DFT results

formula, space group, method, average interband ε₂ between 800 and 2500 nm
orthorhombic Ba3Sn2Ge2, #71, r2SCAN, 16